| compound | space group | functional | result |
|---|---|---|---|
| huntite-type GdAl3(BO3)4 | - | r²SCAN | pressure derivative of the band gap 31.5 meV/GPa; theoretical volume deformation potential of the band gap aV -6.12 eV; logarithmic derivative of the magnetic moment with respect to volume 0.01; bulk modulus 194 GPa |
| LaYCo8B2 | P6/mmm | r²SCAN | principal EFG component Vzz at the B site -0.44 ×10²¹ V/m²; EFG asymmetry parameter η at the B site 0.00; magnitude of CQ(B) 0.435 MHz; highest B NQR frequency 0.218 MHz |
| KLi4Pd3F12 | Im-3 | HSE06 | theoretical single-spin-channel band gap 4.07 eV |
| Yb(OH)2Cl | Pnma | r2SCAN+rVV10 | per-atom electron population of the occupied H(1s) states 0.3; occupied H 1s band center relative to the valence band maximum -5.70 eV; per-atom electron population of the occupied Cl(3p) states 5.5; occupied Cl 3p band center relative to the valence band maximum -1.45 eV |
| Sb2SeBr | R-3m | r2SCAN+rVV10 | conduction-band effective mass 0.25 mₑ |
| FeSn2O2Cl2 | C2/m | r2SCAN+U+rVV10 | average QTAIM atomic volume of Fe 10.2 Å³; average QTAIM atomic volume of Sn 23.1 Å³; average QTAIM atomic volume of O 12.9 Å³; average QTAIM atomic volume of Cl 27.0 Å³ |
| Bi2Se2S | R3m | r2SCAN+rVV10 | conduction-band density-of-states effective mass 0.32 mₑ; effective density of states in the conduction band at 300 K 4.6e+18 cm⁻³; energy offset of the second conduction band from the first 0.98 eV; mh* 0.68 mₑ; density of states effective mass of holes 0.75 mₑ; effective valence band density of states (300 K) 1.6e+19 cm⁻³ |
| Sc2ZrAl | I4/mmm | r²SCAN | L* (CIELAB colour) 81; CIELAB a* (+ red, − green) -8; b* value 8; C* 11 |
| CaPbMgO4 | Imma | r2SCAN with spin–orbit coupling | valence-band spin splitting Δv 0.00 meV; α (VB spin splitting) 0.00 eV Å; SOC-induced conduction-band spin splitting 0.00 meV; spin-splitting coefficient α for conduction electrons 0.00 eV Å |
| BaAgSi2 | Cmcm | r²SCAN | 400–700 nm absorption cross section per volume of a sphere in water in the small-particle limit 15 μm²/μm³; 700–1350 nm absorption cross section per volume of a sphere in water in the small-particle limit 8.6 μm²/μm³ |
| SrYPt2Zn2 | P-3m1 | r²SCAN | L* (CIELAB colour) 81; CIELAB a* (+ red, − green) -2; b* value 12; C* 13 |
| CaPd4Al6 | P-6m2 | r²SCAN | 400–700 nm absorption cross section per volume of a sphere in water in the small-particle limit 26 μm²/μm³; 700–1350 nm absorption cross section per volume of a sphere in water in the small-particle limit 2.9 μm²/μm³ |
| Na2MgHfSe4 | P2/m | r²SCAN | non-SOC r2SCAN band gap 1.27 eV |
| HfZr4Co5 | P4/mmm | r²SCAN | reflectance (λ = 450 nm) 50 %; reflectance (λ = 550 nm) 45 %; reflectance (λ = 633 nm) 44 %; reflectance (λ = 650 nm) 44 % |
| RbBe2PH2 | Cmcm | r²SCAN | theoretical minimum direct band gap 2.97 eV |
| TiSbS4 | P2/m | r2SCAN+rVV10 | ρλ along the worst axis 285 ×10⁻¹⁶ Ω m² |
| Ba4SiP4 | P42/nmc | r2SCAN+rVV10 | per-atom electron population of the occupied Ba(5p) states 6.0; occupied Ba 5p band center relative to the valence band maximum -13.17 eV; per-atom electron population of the occupied Si(3p) states 2.6; per-atom electron population of the occupied P(3p) states 4.6; occupied P 3p band center relative to the valence band maximum -1.52 eV |
| SrPtZn2 | Cmcm | r²SCAN | C11 103 GPa; C12 28.6 GPa; C13 60.1 GPa; C22 76.7 GPa; C23 24.3 GPa; C33 72.4 GPa |
| LiBa2Ag3Sb4 | P-4m2 | r2SCAN+rVV10 | reflectance dip wavelength 670 nm; reflectance at the dip 28 % |
| HgBeS2 | Cm | r²SCAN | C44 39.7 GPa; C55 33.3 GPa; C66 23.6 GPa; C15 0.5 GPa; C25 5.9 GPa; C35 -12.1 GPa |
| V2RuIr | Immm | r²SCAN | per-atom electron population of the occupied V(3d) states 3.8; band center ε_3d − EF of occupied V states -2.39 eV; per-atom electron population of the occupied Ru(4d) states 7.3; band center ε_4d − EF of occupied Ru states -2.89 eV; per-atom electron population of the occupied Ir(5d) states 7.9; band center ε_5d − EF of occupied Ir states -3.71 eV |
| Rb5Np2Cl12 | P-1 | r2SCAN+U | m(Np) 3.30 μ_B |
| Y2MgRh4Si3 | P-4m2 | r²SCAN | average Y Bader charge 1.80 e; average Mg Bader charge 1.55 e; average Rh Bader charge -1.47 e; average Si Bader charge 0.24 e |
| LaGd3O4Br4 | Amm2 | r2SCAN+rVV10 shifted to the HSE06 gap | refractive index in the long-wavelength limit 2.01; high-frequency relative permittivity 4.04; real part of the complex refractive index at 589 nm 2.05; Δn(λ → ∞) 0.071; birefringence at 589 nm 0.074; Abbe number Vd 40 |